First-principles data

1. TiPt5Si (No. 123), neutral Pt-site vacancy (V_{Pt}): r2SCAN with the RPA's correction energy of a vacancy of Pt with the RPA's correction 1.96 eV
2. Pt5SnSb (P4/mmm), neutral Pt vacancy: r2SCAN with the RPA's correction energy of a vacancy of Pt with the RPA's correction 0.38 eV
3. L12 TiPt3 (Pm-3m), neutral Pt vacancy: r2SCAN with the RPA's correction energy of a vacancy of Pt with the RPA's correction 2.20 eV
4. cubic Pt3Al, neutral Pt-site vacancy (V_{Pt}): r2SCAN with the RPA's correction energy of a vacancy of Pt with the RPA's correction 1.85 eV